First-principles data

LAK on r2SCAN geometries predicts that an H atom (neighbours In at 1.85 Å (which has 5 O), In at 2.03 Å (5 O); nearest O at 2.44 and 2.55 Å) at interstitial H (charge -1; as H on metal; nearest metals In at 1.8 Å, In at 2.0 Å, Ga at 3.2 Å, Zn at 3.3 Å and Ga at 3.5 Å) in a-In–Ga–Zn–O with cation ratio In:Ga:Zn = 3:1:1 (remark: such values missed their lab check, which had only other elements; a learned potential made the glass; usually not the lowest form at this charge) has a quadrupolar coupling C_Q(²H) of 0.044 MHz and an EFG asymmetry parameter η of 0.55.